Calculated properties

Formula  Space group  System  Theory  Result
ZrAl3 (zirconium trialuminide)  C2/m, #12  Hf dopant on a Zr site, 1 in 8  DFT-PBEsol  N(E) within ~0.4 eV of EF 0.273 states/eV per atom
NaPt3B  P6/mmm  neutral H interstitial, 30-atom cell  DFT (r2SCAN)  N(E) within ~0.4 eV of EF 0.263 states/eV per atom
Pd2Si (dipalladium silicide)  P31m, #157  neutral interstitial H, 27-atom cell  DFT-PBEsol  N(E) within ~0.4 eV of EF 0.151 states/eV per atom
Ni4AgCuSb2  P4/mmm  -  DFT-PBEsol  N(E) within ~0.4 eV of EF 0.546 states/eV per atom
TiW2TaSi4  Pmm2, #25  Zn dopant on a Si site (next to 6 Si, 2 Ta, 1 Ti and 3 W), 25% Zn  DFT (LDA)  N(E) within ~0.4 eV of EF 0.605 states/eV per atom
WMoN2  P63/mmc  -  DFT (r2SCAN)  N(E) within ~0.4 eV of EF 0.353 states/eV per atom
Ta2W3CN4  P-6m2, #187  P dopant on a C site, 1 in 4  rSCAN  N(E) within ~0.4 eV of EF 0.346 states/eV per atom
BaSrSi4  P2/m  neutral Si vacancy (site 1 of 2), 24-atom cell  DFT-PBE  N(E) within ~0.4 eV of EF 0.378 states/eV per atom
MoP  P63/mmc  -  revPBE  N(E) within ~0.4 eV of EF 0.412 states/eV per atom
IrPt2Ni5Si8  Pm, #6  neutral vacancy on the Pt sublattice (next to 1 Ir, 2 Ni, 1 Pt and 6 Si), 32-atom cell  DFT (r2SCAN)  N(E) within ~0.4 eV of EF 0.262 states/eV per atom
WTaSTe3  Pm  -  DFT-PBEsol  N(E) within ~0.4 eV of EF 0.424 states/eV per atom
Mg2Li3NiIn2  P-4m2  -  DFT-PBEsol  N(E) within ~0.4 eV of EF 0.336 states/eV per atom; ΔH_mix relative to MgNi2In (Fm-3m) and MgLi2In (Fm-3m) -9.696 meV atom⁻¹